DFT results

| Compound | Symmetry | Functional | Result |
|---|---|---|---|
| BaUTiO6 | P21/c | r2SCAN meta-GGA | elastic constant C$_{46}$ -2.9 GPa |
| rhombohedral magnesium oxide | R$\bar{3}$m, #166 | r2SCAN meta-GGA | elastic constant C$_{11}$ 354 GPa; elastic constant C$_{12}$ 81.0 GPa; elastic constant C$_{13}$ 50.3 GPa; elastic constant C$_{33}$ 408 GPa; elastic constant C$_{44}$ 52.0 GPa; elastic constant C$_{14}$ 4.5 GPa |